Calculated properties

| formula | symmetry | system | functional | remark | result |
|---|---|---|---|---|---|
| Co diffusion along the Σ17 (410)[001] symmetric tilt grain boundary in fcc Cu | - | - | DFT-PBEsol | the same calculation in r2SCAN missed its lab check | relative stability of substitutional Co (energy above the lowest-energy Co state there) 0.00 eV; substitutional cobalt–copper vacancy pair energy relative to the most stable cobalt state there 0.45 eV; energy of the Co interstitial/interstitialcy relative to the lowest-energy Co configuration there 0.26 eV |
| a-GaZnO (Ga:Zn = 5:1) | - | Ga atom (bonded to 4 O; to 5 O without the defect; 3.32 Å from the defect) at interstitial H (charge -1; as a hydroxyl; nearest metals Zn at 2.5 Å, Ga at 2.5 Å, Zn at 2.6 Å, Ga at 2.8 Å and Ga at 3.0 Å) | DFT-r2SCAN | such values missed their lab check; a learned potential made the glass; metals trap two of the electrons | C_Q (e²qQ/h) of ⁷¹Ga 18.3 MHz; quadrupole asymmetry parameter η 0.69 |
| MgO | Fm-3m | Ga on Mg's site next to a vacancy of Mg, charge -1 | DFT-r2SCAN | such values missed their lab check, which had only other elements | mean initial-state Mg 2p binding energy shift of 4 atoms at 3.8 Å from the defect centre, relative to the pristine crystal -0.53 eV; Mg 2p XPS binding energy shift from the pristine host (initial-state approximation, one atom 4.3 Å away from the defect center) -0.52 eV; mean initial-state Mg 2p binding energy shift of 2 atoms at 4.5 Å from the defect centre, relative to the pristine crystal -0.65 eV; mean initial-state Mg 2p binding energy shift of 2 atoms at 5.3 Å from the defect centre, relative to the pristine crystal -0.65 eV |
| 4H-SiC | - | beryllium substituting for silicon neighboring magnesium substituting for silicon, lowest-energy structure taken separately for each charge | HSEsol | the spin is unsure; not checked against measurements | lowest principal value of the defect elastic dipole, q = -1, Fermi energy at the valence-band maximum (expansion positive) -6.2 eV; intermediate principal value of the force dipole tensor (elastic dipole, positive for dilation of the crystal) in the -1 charge state, E_F at the valence band top 9.8 eV; P_1 in the -1 charge state for E_F = E_v (elastic dipole principal values ordered P_1 ≥ P_2 ≥ P_3, positive for dilatation of the crystal) 19.0 eV |
| amorphous SiOCN with 11% H (modelled as Si40O40N18C10H14) | - | reaction Si-O + H2S → Si-SH + H-O of one molecule with one Si-O bond, at one 1.63 Å bond picked for a low transition state, with the attacked Si bonded to 4 O, and the leaving O to 2 Si at an angle of 156° to the bond, before the molecule comes | r2SCAN+rVV10 | the glass is a bond-switching model | net Bader charge of the silicon atom under attack 3.26 e; atoms-in-molecules (AIM) net charge of the leaving oxygen -1.63 e |
| alpha-quartz SiO2 | - | germanium substituting for silicon neighboring sodium in an interstitial position, charge 0, spin 1/2, about C1 symmetry, nucleus: Na with 6 O at 2.19 to 2.41 Å, part of the defect, 2.76 Å from the atom with the most spin | r2SCAN on HSE06 geometries | this charge is never the stable one | ²³Na nuclear quadrupole coupling constant -3.72 MHz; local spin population from Voronoi analysis 0.001 electrons |
| ordered Mg0.5Zn0.5Se | P-4m2 | ruthenium in an interstitial position, ordered phase of the alloy | DFT-HSE06 | a lower state may be missing; this method missed its lab check on levels | PL band width W(300 K) for electron capture by the +2 state 0.41 eV |
| the reaction AlH(CH3)2* → AlH(CH3)* + CH3* on Al-terminated θ-CuAl2(001) precovered with 3.8 (Cp) per nm² | - | 1.83 nm² cell | RPBE//rev-vdW-DF2 | the barrier may be far too high, as the path may not begin at the reactant's lowest pose; the saddle has no imaginary mode on a rigid slab; the surface itself rearranges; the layer rearranges into a higher form than its reference, and a lower one may exist; the search may have missed a lower arrangement of the layer | apparent activation energy relative to the gas-phase reactant 1.88 eV |
| tetragonal (P42/nmc) phase of Hf0.75Zr0.25O2 doped with Sc on 12.5% of cation sites, with 3.12% of the O sites vacant for charge compensation | - | σ = 0, single SQS configuration, Hf21Zr7Sc4O62 | r2SCAN+rVV10 | not checked against measurements | Hill-averaged bulk modulus 161 GPa; Hill-averaged shear modulus 64 GPa |
| β-Si3N4 | P6_3/m | rhodium in an interstitial position, charge +2, spin 1/2, about Ci symmetry, nucleus: Si with 4 N at 1.70 to 1.78 Å, 2.84 Å from the atom with the most spin, mean of 2 alike | PBEsol on HSE06 geometries | the isotropic part lacks core polarization | ²⁹Si a_iso 3.31 MHz; ²⁹Si anisotropic hyperfine parameter b (with A∥ = a + 2b) -0.54 MHz |
| the gas-phase silylation SiF4 + SiHCl3 → SiCl3SiF3 + HF | - | - | transition-state theory with Eckart tunneling on r2SCAN-D4//ωB97X-D3(BJ) | not checked against measurements | log₁₀ of the rate coefficient in cm³ molecule⁻¹ s⁻¹ at 100 °C in the high-pressure limit -54.0; log₁₀ of the rate coefficient in cm³ molecule⁻¹ s⁻¹ at 200 °C in the high-pressure limit -45.6; log₁₀ of the rate coefficient in cm³ molecule⁻¹ s⁻¹ at 300 °C in the high-pressure limit -40.1; log₁₀ of the rate coefficient in cm³ molecule⁻¹ s⁻¹ at 400 °C in the high-pressure limit -36.1 |
| amorphous multicomponent oxide with In, Ga and Zn cations in a mole ratio of 1:1:2 | - | O atom (bonded to 2 In, 1 Ga and 1 Zn at 1.89 to 2.27 Å), quenched, defect-free, sample ID 8 | HSE06 on r2SCAN geometries | such values missed their lab check; a learned potential made the glass | ¹⁷O quadrupole coupling constant (C_Q) -2.85 MHz |
| a-GaZnO (Ga:Zn = 2:1) | - | Ga atom (bonded to 4 O at 1.82 to 1.87 Å), quenched, defect-free, sample ID 6 | HSE06 on r2SCAN geometries | such values missed their lab check; a learned potential made the glass | C_Q (e²qQ/h) of ⁷¹Ga 20.3 MHz |
| α-Al2O3 | - | lanthanum substituting for aluminum neighboring yttrium substituting for aluminum, charge +1, spin 1/2, about C1 symmetry, nucleus: Al with 6 O at 1.79 to 2.01 Å, 1.97 Å from the atom with the most spin | DFT-HSE06 | - | ²⁷Al nuclear quadrupole coupling constant (NQCC) 4.30 MHz; η 0.63; local spin population from Voronoi analysis -0.008 electrons; s contribution to the site's PAW-sphere spin magnetisation -0.002 electrons; p contribution to the site's PAW-sphere spin magnetisation -0.003 electrons; d-projected spin magnetization within the atom's PAW sphere -0.002 electrons |
| reaction Ru(EtCp)(dmpd)* → Ru(dmpd)* + (EtCp)* on Ru(10-15) precovered with 5.9 NH per nm² | - | 1.69 nm² cell, dmpd: 2,4-dimethylpentadienyl | harmonic transition-state theory on RPBE//rev-vdW-DF2 | the barrier may be far too high, as the path may not begin at the reactant's lowest pose; the saddle has no imaginary mode on a rigid slab; the layer rearranges into a higher form than its reference, and a lower one may exist; the search may have missed a lower arrangement of the layer; may be too fast, as any rise to the separated fragments isn't counted | log10(s_r) at 300 °C, with s_r the reactive sticking coefficient without blocking by the layer -20.8 |
| MgAl2O4 | Fd-3m | spinel structure, sheared along [11-2] on (111), with the other stress components free to relax | DFT-PBEsol | not checked against measurements; in r2SCAN an instability sets in before the peak | γ_eng at τ_peak 49 % |